compound & space group & system & functional & remark & result \\
\hline
4H-silicon carbide & - & point defect La_Si, 4H, Si(k) site, q = -1, free-carrier scattering neglected, directionally averaged & PBEsol (partly with r²SCAN force constants) + T-matrix and Boltzmann transport & the same calculation in r2SCAN missed its lab check on dopants that give free carriers; the defect's scattering is probably a little low; rough, as it's largely extrapolated to long waves; from a small supercell, whose images affect the defect strongly & 300 K lattice thermal conductivity at a defect density of 1E21 cm-3 33.2 W/m-K \\
alpha-gallium(III) oxide & - & V_Ga, -3 charge state, excluding phonon scattering by free carriers, isotropic average & HSE06 (partly with r²SCAN force constants) + T-matrix and Boltzmann transport & the same calculation in r2SCAN missed its lab check on dopants that give free carriers; the defect's scattering is probably a little low; the change in the bonds probably reaches beyond the atoms calculated; a lower structure may have been missed; this charge state may not be the stable one & κ_ph (T = 300 K, n_def = 1 × 10¹⁷ cm⁻³) 14.7 W/m-K; lattice thermal conductivity (LTC) with 1 × 10^18 defects/cm^3 at T = 300 K 14.6 W/m-K; phonon thermal conductivity at 300 K and a defect density of 1 × 10¹⁹ cm⁻³ 14.2 W/m-K; κ_L at 300 K with 1 × 10²⁰ defects/cm³ 11.8 W/m-K; 300 K lattice thermal conductivity at a defect density of 1E21 cm-3 6.35 W/m-K \\
C & Fd-3m & Se on C's site, charge +2, no free-carrier scattering & r²SCAN + T-matrix and Boltzmann transport & this method missed its lab check on dopants that give free carriers & κ_ph (T = 300 K, n_def = 1 × 10¹⁷ cm⁻³) 2320 W/m-K; lattice thermal conductivity (LTC) with 1 × 10^18 defects/cm^3 at T = 300 K 2150 W/m-K; phonon thermal conductivity at 300 K and a defect density of 1 × 10¹⁹ cm⁻³ 1510 W/m-K; κ_L at 300 K with 1 × 10²⁰ defects/cm³ 575 W/m-K \\
ZB indium(III) phosphide & - & point defect Si_In, defect charge +1, concentration 1e20 cm⁻³, carrier-phonon scattering not included & PBEsol (partly with r²SCAN force constants) + T-matrix and Boltzmann transport & the same calculation in r2SCAN missed its lab check on dopants that give free carriers; the defect's scattering is probably a little low & κ_L (300 K, boundary MFP 20 nm) 3.56 W/m-K; κ_L (300 K, boundary MFP 100 nm) 7.72 W/m-K; κ_L (300 K, boundary MFP 1000 nm) 16.0 W/m-K \\
indium gallium zinc oxide & R3m, #160 & point defect Ta_Ga, ordered structure, +2 charge state, defect concentration 1×10²⁰ cm⁻³, electron-phonon scattering neglected & HSE06 (partly with r²SCAN force constants) + T-matrix and Boltzmann transport & the same calculation in r2SCAN missed its lab check on dopants that give free carriers; the defect's scattering is probably a little low; the real, disordered material conducts heat much less well & in-plane (⊥ c) lattice thermal conductivity at 300 K 22.2 W/m-K; lattice thermal conductivity along the c axis at 300 K 16.9 W/m-K \\
diamond cubic silicon & Fd-3m, #227 & point defect H_Si, charge state +1, off-site H (interstitial–vacancy-like), free-carrier scattering neglected, defect concentration 1×10²⁰ cm⁻³ & r²SCAN + T-matrix and Boltzmann transport & this method missed its lab check on dopants that give free carriers; rough, as an atom is too loosely held to be harmonic & lattice thermal conductivity κ_L at 300 K in the mass-only approximation for defect scattering 131 W/m-K; lattice thermal conductivity κ_L at 300 K including only the force-constant perturbation of the defect 47.4 W/m-K \\
wurtzite GaN & P63mc & La on Ga's site, neutral, 1e20 defects/cm³ & PBEsol (partly with r²SCAN force constants) + T-matrix and Boltzmann transport & the same calculation in r2SCAN missed its lab check; from a small supercell, whose images affect the defect strongly & in-plane (⊥ c) lattice thermal conductivity at 300 K 88.3 W/m-K; lattice thermal conductivity along the c axis at 300 K 85.7 W/m-K \\
m-zirconium dioxide & - & point defect F_O, three-coordinate oxygen site, charge state +1, defect density 1 × 10^20 cm^-3, without electron-phonon scattering, unit cell with a < b < c & PBEsol (partly with r²SCAN force constants) + T-matrix and Boltzmann transport & the same calculation in r2SCAN missed its lab check on dopants that give free carriers; the defect's scattering is probably a little low; the host's anharmonic force constants fit less well than usual & a-axis phonon thermal conductivity at 300 K 10.1 W/m-K; lattice thermal conductivity along the b axis at 300 K 12.1 W/m-K; lattice thermal conductivity κ_L along c* at 300 K 8.99 W/m-K \\
cubic gallium(III) phosphide & - & point defect Hᵢ, defect charge -1, concentration 1e20 cm⁻³, carrier-phonon scattering not included & PBEsol (partly with r²SCAN force constants) + T-matrix and Boltzmann transport & the same calculation in r2SCAN missed its lab check on dopants that give free carriers; the defect's scattering is probably a little low; may not be converged in the phonon mesh & lattice thermal conductivity at 300 K with defect scattering from force-constant changes only (defect mass neglected) 35.4 W/m-K \\
bixbyite indium(III) oxide & Ia-3, #206 & point defect Ta_In, indium site of C2 point symmetry, charge q = +2, scattering from mobile carriers omitted, [defect] = 1 × 10²⁶ m⁻³ & HSE06 (partly with r²SCAN force constants) + T-matrix and Boltzmann transport & the same calculation in r2SCAN missed its lab check on dopants that give free carriers; the defect's scattering is probably a little low & lattice thermal conductivity κ_L at 300 K including only the force-constant perturbation of the defect 11.8 W/m-K \\
wurtzite aluminum nitride & - & point defect Ta_Al, defect charge +2, conc. 1E20 cm-3, w/o free-carrier scattering, directional avg. & PBEsol (partly with r²SCAN force constants) + T-matrix and Boltzmann transport & the same calculation in r2SCAN missed its lab check on dopants that give free carriers; the defect's scattering is probably a little low & κ_L (300 K, boundary MFP 20 nm) 26.2 W/m-K; κ_L (300 K, boundary MFP 100 nm) 49.4 W/m-K; κ_L (300 K, boundary MFP 1000 nm) 69.0 W/m-K \\
cubic boron nitride & - & point defect Co_B, q = -1, S = 3/2, without phonon–carrier scattering, n_def = 1×10²⁰ cm⁻³ & PBEsol (partly with r²SCAN force constants) + T-matrix and Boltzmann transport & the same calculation in r2SCAN missed its lab check on dopants that give free carriers; the defect's scattering is probably a little low; leaves out scattering by the defect's spin or reorientation & lattice thermal conductivity κ_L at 300 K including only the force-constant perturbation of the defect 502 W/m-K \\
zinc-blende BP & F-43m & interstitial Na, charge +1, no free-carrier scattering, 1e20 defects/cm³ & HSE06 (partly with r²SCAN force constants) + T-matrix and Boltzmann transport & the same calculation in r2SCAN missed its lab check on dopants that give free carriers & κ_L (300 K, boundary MFP 20 nm) 26.2 W/m-K; κ_L (300 K, boundary MFP 100 nm) 61.0 W/m-K; κ_L (300 K, boundary MFP 1000 nm) 134 W/m-K \\
wurtzite beryllia & - & point defect H_O, defect charge +1, conc. 1E20 cm-3, w/o free-carrier scattering, directional avg. & PBEsol (partly with r²SCAN force constants) + T-matrix and Boltzmann transport & the same calculation in r2SCAN missed its lab check on dopants that give free carriers; the defect's scattering is probably a little low & lattice thermal conductivity κ_L at 300 K including only the force-constant perturbation of the defect 206 W/m-K \\
zinc-blende Ge₀.₅Si₀.₅ & - & point defect Ca_Si, ordered structure, neutral charge state, off-center Ca, defect concentration 1×10²⁰ cm⁻³ & r²SCAN + T-matrix and Boltzmann transport & this method missed its lab check; rough, as its electronic state depends on the k-points; the real, disordered material conducts heat much less well; rough, as an atom is too loosely held to be harmonic; sensitive to a small gap between the defect's levels & κ_L (300 K, boundary MFP 20 nm) 6.42 W/m-K; κ_L (300 K, boundary MFP 100 nm) 11.1 W/m-K; κ_L (300 K, boundary MFP 1000 nm) 16.3 W/m-K \\
α-Al2O3 & R-3c & Sr on Al's site, charge -1, Sr relaxed off the site, no free-carrier scattering, 1e20 defects/cm³, averaged over directions & PBEsol (partly with r²SCAN force constants) + T-matrix and Boltzmann transport & the same calculation in r2SCAN missed its lab check on dopants that give free carriers; the defect's scattering is probably a little low & κ_L (300 K, boundary MFP 20 nm) 10.1 W/m-K; κ_L (300 K, boundary MFP 100 nm) 15.3 W/m-K; κ_L (300 K, boundary MFP 1000 nm) 21.6 W/m-K \\
cubic boron arsenide & - & point defect F_As, 1×10²⁰ defects per cm³ in the -1 charge state, 1 unpaired spin each, F displaced from the lattice site, without phonon-carrier scattering & PBEsol (partly with r²SCAN force constants) + T-matrix and Boltzmann transport & the same calculation in r2SCAN missed its lab check on dopants that give free carriers; leaves out scattering by the defect's spin or reorientation & κ_L (300 K, boundary MFP 20 nm) 15.4 W/m-K; κ_L (300 K, boundary MFP 100 nm) 32.0 W/m-K; κ_L (300 K, boundary MFP 1000 nm) 50.1 W/m-K \\
β-silicon nitride & - & point defect Pt_Si, q = -4, Pt relaxed off-site, no electron–phonon scattering, defect density 1e20 cm⁻³ & PBEsol (partly with r²SCAN force constants) + T-matrix and Boltzmann transport & the same calculation in r2SCAN missed its lab check on dopants that give free carriers; the defect's scattering is probably a little low; this method makes the pure crystal's conductivity far too high & in-plane (⊥ c) lattice thermal conductivity at 300 K 29.4 W/m-K; lattice thermal conductivity along the c axis at 300 K 52.6 W/m-K \\
tetragonal germania & - & point defect As_Ge, defect charge +1, conc. 1E20 cm-3, w/o free-carrier scattering, directional avg. & PBEsol (partly with r²SCAN force constants) + T-matrix and Boltzmann transport & the same calculation in r2SCAN missed its lab check on dopants that give free carriers; the defect's scattering is probably a little low; the change in the bonds probably reaches beyond the atoms calculated & lattice thermal conductivity κ_L at 300 K including only the force-constant perturbation of the defect 43.3 W/m-K \\
zinc-blende gallium(III) arsenide & F-43m, #216 & point defect Al_Ga, uncharged defects, concentration 1×10^20 cm^-3 & PBEsol (partly with r²SCAN force constants) + T-matrix and Boltzmann transport & the same calculation in r2SCAN missed its lab check & lattice thermal conductivity κ_L at 300 K in the mass-only approximation for defect scattering 32.5 W/m-K; lattice thermal conductivity κ_L at 300 K including only the force-constant perturbation of the defect 35.6 W/m-K \\
zinc-blende aluminum arsenide & - & vanadium on the Al site, neutral defect with 2 unpaired electrons & HSE06 (partly with r²SCAN force constants) + T-matrix and Boltzmann transport & the same calculation in r2SCAN missed its lab check; leaves out scattering by the defect's spin or reorientation & κ_ph (T = 300 K, n_def = 1 × 10¹⁷ cm⁻³) 100 W/m-K; lattice thermal conductivity (LTC) with 1 × 10^18 defects/cm^3 at T = 300 K 98.9 W/m-K; phonon thermal conductivity at 300 K and a defect density of 1 × 10¹⁹ cm⁻³ 90.0 W/m-K; κ_L at 300 K with 1 × 10²⁰ defects/cm³ 56.2 W/m-K; 300 K lattice thermal conductivity at a defect density of 1E21 cm-3 22.5 W/m-K \\
ZnTe & F-43m & Cd on Zn's site, neutral & PBEsol (partly with r²SCAN force constants) + T-matrix and Boltzmann transport & the same calculation in r2SCAN missed its lab check; a lower structure may have been missed; this charge state may not be the stable one & κ_ph (T = 300 K, n_def = 1 × 10¹⁷ cm⁻³) 21.6 W/m-K; lattice thermal conductivity (LTC) with 1 × 10^18 defects/cm^3 at T = 300 K 21.5 W/m-K; phonon thermal conductivity at 300 K and a defect density of 1 × 10¹⁹ cm⁻³ 20.7 W/m-K; κ_L at 300 K with 1 × 10²⁰ defects/cm³ 16.4 W/m-K; 300 K lattice thermal conductivity at a defect density of 1E21 cm-3 8.47 W/m-K \\
diamond-cubic Ge & Fd-3m & Bi on Ge's site, charge +1, no free-carrier scattering, 1e20 defects/cm³ & HSE06 (partly with r²SCAN force constants) + T-matrix and Boltzmann transport & the same calculation in r2SCAN missed its lab check on dopants that give free carriers & lattice thermal conductivity κ_L at 300 K in the mass-only approximation for defect scattering 41.6 W/m-K; lattice thermal conductivity κ_L at 300 K including only the force-constant perturbation of the defect 58.0 W/m-K \\
zinc-blende aluminum antimonide & - & point defect Hᵢ, defect charge -1, concentration 1e20 cm⁻³, carrier-phonon scattering not included & HSE06 (partly with r²SCAN force constants) + T-matrix and Boltzmann transport & the same calculation in r2SCAN missed its lab check on dopants that give free carriers; the defect's scattering is probably a little low; rough, as an atom is too loosely held to be harmonic & κ_L (300 K, boundary MFP 20 nm) 4.52 W/m-K; κ_L (300 K, boundary MFP 100 nm) 9.17 W/m-K; κ_L (300 K, boundary MFP 1000 nm) 16.8 W/m-K \\